DFT results

| Crystal | Space group | Case | Theory | EA [eV] |
|---|---|---|---|---|
| (11-20) In<sub>2</sub>Al<sub>2</sub>PAs<sub>3</sub> surface | P3m1 | 8.2 Å thick layer | r2SCAN | 3.64 |
| lithium hexachlorohafnate | R-3 | 2D sheet, 3 ML | LDA | 4.55 |
| GeO2 | - | (001) film, about 10 Å thick, with Te for the outermost O | SCAN+rVV10 | 4.07 |
| barium copper oxide Ba<sub>3</sub>Cu<sub>2</sub>O<sub>5</sub> | - | slab model of the (010) surface, about 8 Å thick, orientation given in the ordered crystal's axes, with calcium in place of the outermost barium | PBEsol | 3.50 |
| manganese platinum selenide MnPt<sub>2</sub>Se<sub>6</sub> | C2/m | 2D sheet, layer count 1 | r2SCAN | 4.86 |
| (11-20) SrBeAsH surface | P3m1 | 9.9 Å thick layer | LDA | 3.16 |
| magnesium mercury sulfide MgHgS<sub>2</sub> | - | slab model of the (010) surface, about 9 Å thick, orientation given in the ordered crystal's axes, with lead in place of the outermost mercury | HISS+SOC | 4.58 |
| zinc molybdenum nitride ZnMoN<sub>2</sub> | P6<sub>3</sub>mc | (11-20) facet, 4.3 Å thick layer | SG4 | 4.51 |
| strontium aluminum arsenide SrAl<sub>2</sub>As<sub>2</sub> | P6<sub>3</sub>/mmc | (11-20) facet, 4.0 Å thick layer | PBEsol+D3(BJ) | 2.56 |
| (110) D4 silver antimony ditelluride surface | - | 6.0 Å thick layer | LDA | 4.19 |
| (11-20) Mg<sub>2</sub>Cd<sub>2</sub>S<sub>3</sub>Te surface | P3m1 | 10.5 Å thick layer | HSE06 | 3.44 |
| lithium silver chloride LiAg<sub>3</sub>Cl<sub>4</sub> | I-42m | (100) facet, 8.7 Å thick layer | r2SCAN | 5.10 |
| (11-20) CsO<sub>3</sub>Br surface | R3m | 16.1 Å thick layer | HSE06 | 1.35 |
| strontium technetium oxide SrTcO<sub>3</sub> | C2/m | (100) facet, 6.1 Å thick layer | PBEsol | 2.61 |
| Li2CaBr4 | C2/m | (110) surface, 4.0 Å film | HSE06 | 2.29 |
| potassium zinc phosphide KZnP | P-6m2 | (11-20) facet, 12.1 Å thick layer | HSE06 | 2.09 |